Simulation summary

Yb7Al5Ge8 [C2/m] by r²SCAN => mean Bader basin volume (Yb) 16.7 Å³, mean Bader basin volume (Al) 12.6 Å³, mean Bader basin volume (Ge) 30.2 Å³
Sc2Ti4Si3N3 [C2/c] by r²SCAN => mean Bader basin volume (Sc) 10.3 Å³, mean Bader basin volume (Ti) 9.2 Å³, mean Bader basin volume (Si) 21.1 Å³, mean Bader basin volume (N) 12.0 Å³
Sr3AlSn2 [Pnma] by r²SCAN => mean Bader basin volume (Sr) 23.4 Å³, mean Bader basin volume (Al) 27.2 Å³, mean Bader basin volume (Sn) 54.8 Å³
Ca2Pd4Ga3Sn [P-4m2] by r²SCAN => mean Bader basin volume (Ca) 14.3 Å³, mean Bader basin volume (Pd) 23.5 Å³, mean Bader basin volume (Ga) 17.2 Å³, mean Bader basin volume (Sn) 22.4 Å³
Fe5Co3 [P4/mmm] by r²SCAN => mean Bader basin volume (Fe) 11.2 Å³, mean Bader basin volume (Co) 11.9 Å³
Ba3SrGe2O8 [P-3m1] by r²SCAN => mean Bader basin volume (Ba) 25.0 Å³, mean Bader basin volume (Sr) 15.1 Å³, mean Bader basin volume (Ge) 7.9 Å³, mean Bader basin volume (O) 16.4 Å³
Sc2Zn15Al2 [R-3m] by r²SCAN => mean Bader basin volume (Sc) 12.9 Å³, mean Bader basin volume (Zn) 15.5 Å³, mean Bader basin volume (Al) 14.4 Å³
Ag6SnBi [P-6m2] by r²SCAN => mean Bader basin volume (Ag) 18.5 Å³, mean Bader basin volume (Sn) 22.2 Å³, mean Bader basin volume (Bi) 24.3 Å³
Sr4SnRuO8 [P4/mmm] by r²SCAN => mean Bader basin volume (Sr) 16.8 Å³, mean Bader basin volume (Sn) 9.0 Å³, mean Bader basin volume (Ru) 10.4 Å³, mean Bader basin volume (O) 14.2 Å³
CrRhIr2 [Ama2] by r²SCAN => mean Bader basin volume (Cr) 8.9 Å³, mean Bader basin volume (Rh) 14.0 Å³, mean Bader basin volume (Ir) 15.8 Å³
WC-type CrC [P-6m2] by r²SCAN => mean Bader basin volume (Cr) 7.7 Å³, mean Bader basin volume (C) 8.7 Å³
LaIrPtIn5 [Imm2] by r²SCAN => mean Bader basin volume (La) 24.3 Å³, mean Bader basin volume (Ir) 25.5 Å³, mean Bader basin volume (Pt) 26.3 Å³, mean Bader basin volume (In) 21.3 Å³
SrHf2F11 [Ibam] by r²SCAN => mean Bader basin volume (Sr) 16.3 Å³, mean Bader basin volume (Hf) 9.6 Å³, mean Bader basin volume (F) 15.5 Å³
Pd3PtAg3 [R-3] by r²SCAN => mean Bader basin volume (Pd) 15.7 Å³, mean Bader basin volume (Pt) 18.1 Å³, mean Bader basin volume (Ag) 15.3 Å³
Pd6AlBi [P4/mmm] by r²SCAN => mean Bader basin volume (Pd) 16.8 Å³, mean Bader basin volume (Al) 7.5 Å³, mean Bader basin volume (Bi) 18.4 Å³
Rb2GeB4O9 [P2_1] by r²SCAN => mean Bader basin volume (Rb) 27.6 Å³, mean Bader basin volume (Ge) 7.5 Å³, mean Bader basin volume (B) 1.4 Å³, mean Bader basin volume (O) 16.0 Å³
Ca3In2As4 [Pnnm] by r2SCAN+rVV10 => mean Bader basin volume (Ca) 14.4 Å³, mean Bader basin volume (In) 22.1 Å³, mean Bader basin volume (As) 35.5 Å³
NbVGaC [P-6m2] by r²SCAN => mean Bader basin volume (Nb) 13.5 Å³, mean Bader basin volume (V) 9.6 Å³, mean Bader basin volume (Ga) 18.7 Å³, mean Bader basin volume (C) 10.9 Å³
C8H10N4O5 [P-1] by r2SCAN+rVV10 => mean Bader basin volume (C) 8.7 Å³, mean Bader basin volume (H) 4.2 Å³, mean Bader basin volume (O) 16.1 Å³, mean Bader basin volume (N) 12.2 Å³
chalcopyrite CuInTe2 by r2SCAN+rVV10 => mean Bader basin volume (Cu) 17.1 Å³, mean Bader basin volume (In) 24.6 Å³, mean Bader basin volume (Te) 38.8 Å³
γ-Ga by r²SCAN => mean Bader basin volume (Ga) 18.3 Å³
TaRuPtCu [F-43m] by r²SCAN => mean Bader basin volume (Ta) 12.2 Å³, mean Bader basin volume (Ru) 16.3 Å³, mean Bader basin volume (Pt) 18.9 Å³, mean Bader basin volume (Cu) 10.8 Å³
Pt4Cu5Ge [P-1] by r²SCAN => mean Bader basin volume (Pt) 17.3 Å³, mean Bader basin volume (Cu) 10.5 Å³, mean Bader basin volume (Ge) 11.8 Å³
Cs3Sn2I4Cl3 [Imm2] by r2SCAN+rVV10 => mean Bader basin volume (Cs) 41.6 Å³, mean Bader basin volume (Sn) 22.5 Å³, mean Bader basin volume (I) 55.7 Å³, mean Bader basin volume (Cl) 34.7 Å³
Sr5Ga6O14 [P2_1/c] by r²SCAN => mean Bader basin volume (Sr) 17.0 Å³, mean Bader basin volume (Ga) 9.1 Å³, mean Bader basin volume (O) 16.0 Å³
Sr2Ga3Al [P-6m2] by r²SCAN => mean Bader basin volume (Sr) 21.1 Å³, mean Bader basin volume (Ga) 31.7 Å³, mean Bader basin volume (Al) 20.1 Å³
ZrCoAu [Cmcm] by r²SCAN => mean Bader basin volume (Zr) 13.6 Å³, mean Bader basin volume (Co) 15.6 Å³, mean Bader basin volume (Au) 21.2 Å³
Sc7Ir2Te2 [Imm2] by r²SCAN => mean Bader basin volume (Sc) 13.2 Å³, mean Bader basin volume (Ir) 38.7 Å³, mean Bader basin volume (Te) 36.4 Å³
NaFe2Br8 [P-1] by r2SCAN+U+rVV10 => mean Bader basin volume (Na) 9.9 Å³, mean Bader basin volume (Fe) 12.3 Å³, mean Bader basin volume (Br) 39.3 Å³
Sr3Ni2As4 [C2/m] by r²SCAN => mean Bader basin volume (Sr) 19.0 Å³, mean Bader basin volume (Ni) 18.3 Å³, mean Bader basin volume (As) 27.4 Å³
Ti2Rh5Pt [Pbam] by r²SCAN => mean Bader basin volume (Ti) 8.8 Å³, mean Bader basin volume (Rh) 15.5 Å³, mean Bader basin volume (Pt) 17.8 Å³
LaAu5Ga2Sn [P4/mmm] by r²SCAN => mean Bader basin volume (La) 22.1 Å³, mean Bader basin volume (Au) 21.8 Å³, mean Bader basin volume (Ga) 15.6 Å³, mean Bader basin volume (Sn) 18.9 Å³